spinel Sc2CdS4; PET-OMat-S (machine-learned potential); formation energy from the elements -1.57 eV/atom
Co2N (space group No. 58), (100) face, film thickness 8.4 Å; HISS; D(E) averaged from about 0.2 eV below to about 0.2 eV above EF 0.233 states/eV per atom
LaAu, thin (001)-oriented layer, ~9 Å thick; v2-sregTM; D(E) averaged from about 0.2 eV below to about 0.2 eV above EF 1.061 states/eV per atom
Na2CdSiSe4 (space group No. 121); PET-OMAD-S (machine-learned potential); V/N 23.2 Å³/atom